When monoclinic LaYFe2CGe2 (Cm, No. 8) is calculated with HSEsol, the near-Fermi-level density of states (DOS, window half-width ≈ 0.2 eV) is 0.324 states/eV per atom. We ran HSE12s on the (110) surface of Y3ScIn4 (P4/mmm) (5.1 Å film) (remark: doubtful: it includes the strain energy of another functional's geometry) and found that its surface energy σ is 0.95 J/m². We ran rev-vdW-DF2 on a neutral vacancy on the Pt sublattice (next to 6 Ir and 6 Pt) in tetragonal Ir4Pt5 (I4/mmm, No. 139) (27-atom cell, Ir-rich) (remark: doubtful: it includes the strain energy of another functional's geometry) and found that its E_f is 1.18 eV. When Sn on the Si site in cubic Sc3SiC (Pm-3m, No. 221) (1 in 7) is calculated with r2SCAN, the energy of substitution is -0.55 eV. When a neutral vacancy on the N sublattice (next to 2 Ga and 2 In) in orthorhombic ordered In0.25Ga0.75N (Pmm2, No. 25) (32-atom cell) is calculated with HSE06, the computed energy gap between occupied and unoccupied states is 0.023 eV and the maximum site-projected spin moment is 0.053 μ_B. When the (110) surface of HfTi3Cu2 (P4mm) (8.4 Å film) is calculated with HISS, the E_vac − EF is 4.13 eV. We ran HSE06 on Ga on the Sn site in a sheet of Sn2HfF8 (1 in 8) (remark: doubtful) and found that its E_vac − E_VBM is 5.71 eV. We ran r2SCAN on Ir on the Si site in 2H-silicon carbide (6.25% Ir) and found that its net magnetic moment of the simulation cell (spin only) is 1 μ_B and its maximum site-projected spin moment is 0.282 μ_B. We ran HISS+SOC on the (101) surface plane of tetragonal PtAl4Ge (P4/mmm, No. 123) (3.4 Å film) and found that its near-Fermi-level density of states (DOS, window half-width ≈ 0.2 eV) is 0.249 states/eV per atom. We ran r2SCAN on the neutral In self-interstitial in tetragonal ZrPtIn5 (P4/mmm, No. 123) (28-atom cell) and found that its near-Fermi-level density of states (DOS, window half-width ≈ 0.4 eV) is 0.452 states/eV per atom. We ran r2SCAN on a neutral vacancy on the Mo sublattice in tetragonal NbWMo2Si8 (I4/mmm, No. 139) (24-atom cell) and found that its average outward movement of the atoms coordinating the defect site is -0.035 Å and its largest atomic shift in the host crystal is 0.056 Å. When the (010) surface of SnO (P212121) (8.2 Å film) is calculated with HSE06, the computed electronic band gap is 2.34 eV. As measured, bulk SnO (P4/nmm) has a band gap of 0.7 eV (indirect, approximate).